Task: estimate the HSE06 on r2SCAN geometries result for an O atom (bonded to 2 In, 1 Ga and 1 Zn; 3.11 Å from the defect) at an O vacancy (charge 0; the missing O was bonded to 3 In and 1 Ga; nearest metals Ga at 1.8 Å, In at 2.0 Å, In at 2.3 Å, In at 2.6 Å and Ga at 3.6 Å) in amorphous InGaZnO4 (remark: such values missed their lab check; a learned potential made the glass; it may ionize in a larger cell).
Answer: quadrupole coupling C_Q of ¹⁷O -1.01 MHz